crystal  space group  system  functional  remark  result
amorphous InGaZnO₄ generated with a cooling rate of 3 K/ps  -  O atom (bonded to 2 In, 1 Ga and 1 Zn at 1.85 to 2.38 Å), defect-free, quenched sample 2  r²SCAN  such values missed their lab check; a learned potential made the glass; the sign means little, as η is near 1  C_Q (e²qQ/h) of ¹⁷O 2.74 MHz; electric-field-gradient (EFG) asymmetry η 0.97
alpha-quartz silica  P3₂21, trigonal  S(O)–Hᵢ pair, charge -1, atom: O with 2 Si at 1.58 to 1.64 Å, 2.2 Å from the defect  PBEsol ΔSCF on r²SCAN geometries  such values missed their lab check  O 1s BE shift vs. pristine crystal -1.77 eV
interstitial Bi in fluorinated silica glass (SiOF) containing 7% F  -  charge +2, Fermi level at mid-gap, mean over cells' lowest sites  PBEsol on r²SCAN geometries  not checked against measurements; the glass is a bond-switching model  insertion energy relative to bulk Bi 4.28 eV; solution energy relative to a free bismuth atom 1.38 eV
Si(100)-p(2×2) (clean, buckled dimers)  -  surface Si atom (bonded to 3 Si, and to O of the adsorbate; 0.4 Å below the adsorbate-free surface's top heavy atom) beside intact adsorbed Cr(CO)6, coverage 0.85 per nm²  r²SCAN ΔSCF on r²SCAN+rVV10 geometries  its lab check passed, but had no case like this; less sure, as electrons probably drifted into a level that the hole pulls down  Si 2p3/2 BE (vs. E_vac of the adsorbate-free surface, one-point calibration to experiment) 105.31 eV; Si 2p3/2 BE shift from the substrate signal 1.07 eV; relaxation contribution to the Si 2p3/2 chemical shift with respect to the substrate peak 0.07 eV
a-MgAl₂O₄  -  reaction Mg-O + H2O → Mg-OH + H-O of one molecule with one Mg-O bond, at one 1.97 Å bond picked for a low transition state, with the attacked Mg bonded to 5 O, and the leaving O to 1 Al and 2 Mg at angles of 94° and 137° to the bond  r²SCAN+rVV10  this method missed its lab check on reaction energies; a learned potential made the glass; other bonds change too; the search is unsure in glasses with a metal; the molecule falls apart with no barrier; the attacked bond doesn't fully break  overall reaction energy from the free gas molecule and guest-free glass to the product (negative if downhill) -0.61 eV
reaction Ru(C2H5)Cp(CO)2(g) + 2 H2(g) → Ru(s) + 7/2 C2H4(g) + 2 CO(g)  -  -  r²SCAN+rVV10//rev-vdW-DF2  this method missed its lab check, putting depositions too far uphill  electronic reaction energy ΔE_r 2.76 eV; Gibbs free energy of reaction at 200 °C and 1 bar partial pressure of each gas 0.68 eV; Gibbs free energy of reaction at 300 °C and 1 bar partial pressure of each gas 0.24 eV; Gibbs free energy of reaction at 400 °C and 1 bar partial pressure of each gas -0.19 eV
hydroxylated β-Ga₂O₃(010) surface with 5.8 terminal and 5.8 bridging OH groups per nm²  -  N atom (in C6H18HfN3; bonded to 2 C and Hf; one of 2 alike) of the adsorbed product of the step O-H* + Hf(NMe2)4 → O-Hf(NMe2)3* + HNMe2, coverage 0.73 per nm²  r²SCAN+rVV10  the product may have lower forms  shortest N-C bond distance 1.44 angstrom; length of the longest nitrogen–carbon bond 1.45 angstrom; bond length d(N-Hf) 2.05 angstrom; height z (z = 0 at the top heavy atom of the adsorbate-free surface) 1.7 angstrom
amorphous In-Ga-Zn-O (In:Ga:Zn = 1:1:2)  -  Zn atom (bonded to 4 O; 3.95 Å from the defect) at an O vacancy (charge +2; the missing O was bonded to 3 In and 1 Zn; nearest metals In at 2.1 Å, In at 2.2 Å, Zn at 2.4 Å, In at 2.8 Å and Zn at 3.5 Å)  r²SCAN  not checked against measurements; a learned potential made the glass; includes a lasting rearrangement of the glass; without the cell's charged background, about 0.2 eV higher per unit of positive charge; with the core hole its sign may differ  ΔE_B(Zn 1s, initial state) with respect to the pristine-film Zn average -0.07 eV; initial-state Zn 1s core-level shift (CLS) from the same atom's binding energy in the pristine structure -0.12 eV
unsupported (110) nanosheet comprising 8 cationic layers of m-ZrO₂ (P21/c)  -  with 2 × (O replaced by 2 F) on each face per 39 Å² cell  r²SCAN+rVV10  not checked against measurements  average surface M–O_3c bond length 2.09 angstrom; mean Bader charge q_B of μ_3-O at the surface -1.30 e
Rh adatom on the (210) surface of fcc Rh  -  ideal cut  GGA-PBEsol  not checked against measurements; this ideal face wouldn't be stable in equilibrium  formation energy with respect to the bulk -0.06 eV
MgCu2  Fd-3m  -  LAK  not checked against measurements  ρ₀λ product (constant mean free path approximation) 7.81 ×10⁻¹⁶ Ω m²
gas-phase electron-impact dissociative ionization Ir(PF₃) + e⁻ → PF₃⁺ + Ir + 2e⁻  -  -  ωB97M-V//ωB97X-D3(BJ)  not checked against measurements; includes a large, rough spin-orbit shift  thermochemical threshold at 0 K 13.81 eV
dissociative electron ionisation of isolated Mg(SiH₃)Cl (products: MgCl, SiH₃⁺, 2 e⁻)  -  -  r²SCAN-D4//ωB97X-D3(BJ)  not checked against measurements  thermochemical threshold at 0 K 10.66 eV
initially clean monoclinic HfO₂(1̄11) with 1.5 HCl per nm² adsorbed  -  1.31 nm² cell  r²SCAN+rVV10  -  q_H from Bader charge analysis, averaged over added H with 1 O in the first coordination shell 0.60 e; mean length of the H-O bonds formed by added H with O coordination number 1 0.963 angstrom
Si–Si backbond rupture by HF in an aqueous medium at a Si(100) site modeled as Si(OH)₂-Si on an edge of a Si10 cage with H termination  -  3 further explicit waters, etchant at 1 mol/L, associative path  ωB97M-V/SMD//B3LYP-D4  this method missed its lab check  E_el(reactant complex) − E_el(separated reactants) -40.6 kJ mol⁻¹; electronic energy ΔE of transition state 1 (2 hydrogen transfers and Si–F bond formation) referenced to the free reactants -12.3 kJ mol⁻¹; electronic energy of INT1 (adduct) relative to the isolated reactants -19.9 kJ mol⁻¹; ΔE_el(separated reactants → IM2, bond broken and new group on the central atom) -16.1 kJ mol⁻¹; E_rel of TS3 (2 H transfers, electronic energy, zero at isolated reactants) -2.0 kJ mol⁻¹; electronic energy of the post-reaction complex with respect to the separated reactants -144.0 kJ mol⁻¹
amorphous In-Zn oxide (In:Zn = 1:3)  -  In atom (neighbours O at 2.09, 2.13, 2.14, 2.16 and 2.17 Å; nearest metal Zn at 3.05 Å; 5.27 Å from the defect) at an O vacancy (charge +1; the missing O was bonded to 2 In and 2 Zn; nearest metals In at 1.8 Å, Zn at 2.3 Å, In at 2.6 Å, Zn at 3.2 Å and Zn at 3.3 Å)  r²SCAN  not checked against measurements; a learned potential made the glass; it may ionize in a larger cell; this method's Ga and In couplings were 30 to 70% too small in two measured radicals; the isotropic part lacks core polarization; this form is never the stable one in HSE06  A_iso(¹¹⁵In) 74.5 MHz; principal ¹¹⁵In hyperfine coupling constant of least magnitude 72.5 MHz; principal ¹¹⁵In hyperfine coupling constant of intermediate magnitude 72.9 MHz; largest-magnitude eigenvalue of the In-115 hyperfine matrix 78.2 MHz
the gas-phase dissociative electron attachment e⁻ + ScOF → ScO + F⁻  -  -  ωB97M-V//ωB97X-D3(BJ)  not checked against measurements  thermochemical threshold at 0 K 2.76 eV
amorphous In-Ga-Zn-O (In:Ga:Zn = 2:1:1)  -  Ga atom (bonded to 4 O and 1 H; to 5 O without the defect; 1.71 Å from the defect) at interstitial H (charge -1; as H on metal; nearest metals Ga at 1.7 Å, Ga at 1.7 Å, Ga at 2.8 Å, Ga at 3.1 Å and Zn at 3.3 Å)  r²SCAN  not checked against measurements; a learned potential made the glass; usually not the lowest form at this charge; without the cell's charged background, about 0.2 eV higher per unit of positive charge; with the core hole its sign may differ  ΔE_B(Ga 1s, initial state) with respect to the pristine-film Ga average 0.32 eV; initial-state Ga 1s core-level shift (CLS) from the same atom's binding energy in the pristine structure 0.18 eV
atomic Si adsorbed on Si-terminated NiSi2(111)  -  -  r²SCAN+rVV10//rev-vdW-DF2  the same calculation in rev-vdW-DF2 missed its lab check  formation energy (reference species: SiH₄(g), H₂(g)) 0.02 eV
asymmetric 45.0° grain boundary (4 -4 1)/(-1 -14 10) (Σ99) in CsCl-type NiAl  -  -  r²SCAN + Landauer transport  this method missed its lab check on pure metals' clean boundaries; a form of nearly equal energy has another resistance  RA 0.760 fΩ m²; 1 − T̄ for electrons incident from the (4 4̄ 1) grain (T̄ = mean transmission probability) 44.3 %; 1 − T̄ for electrons incident from the (1̄ 1̄4 10) grain (T̄ = mean transmission probability) 43.8 %; Landauer conductance per unit cross-sectional area 0.5795 ×10¹⁵ S/m²
clean (100) surface of TiN  -  reaction Mo(PhEt)2 → C16H19Mo* + H* (by C-H scission, on the surface's metal atoms; Mo(PhEt)2 = bis(ethylbenzene)molybdenum) at a full inhibitor layer of pyridine (bound by pyridine → C5H4N* + ½ H2; 4.5 per nm²), less one molecule per cell,, 1.78 nm² cell  rev-vdW-DF2//r²SCAN+rVV10  not checked against measurements; a structure isn't fully relaxed; other bonds change too  ΔE_r for forming the adsorbed products from the non-interacting reactants 0.20 eV
gaseous WOF4(NHMe2)⁻  -  doublet, anion of: (dimethylamine)tetrafluorooxotungsten  ωB97X-D3(BJ)  -  W-O internuclear distance 1.698 angstrom; minimum W–F distance between central atom and ligand 1.953 angstrom; max. central atom-ligand distance d(W-F) 1.968 angstrom; W-N internuclear distance 2.484 angstrom; minimum bond angle θ(F–W–F) 87 degrees; widest angle at tungsten between two W–F bonds 154 degrees
HCl + Zn(OH)(OIn(OH)₂(H₂O))(H₂O)₂ = In(OH)₃(H₂O) + ZnCl(OH)(H₂O)₂ (aqueous, left to right)  -  undissociated molecules at 1 mol/L in pure water, no explicit solvent  ωB97M-V/SMD//B3LYP-D4  checked against only a few measurements  Δ_rG(25 °C) -48.4 kJ mol⁻¹; ΔE_rxn (electronic) -24.4 kJ mol⁻¹
hydroxylated cubic bixbyite In₂O₃(111) (initial bridging OH density 3.4 nm⁻²) at an adsorbed HF coverage of 1.1 nm⁻²  -  reaction HF(g) → HF(surface, split or whole), 1.78 nm² cell  RPBE//r²SCAN+rVV10  not checked against measurements; a rebuilt layer, which a real surface needn't reach  mean energy of reaction for building up this coverage from zero -0.99 eV; average ΔE of reaction over the coverage range from 0.6 per nm² to the present coverage -1.01 eV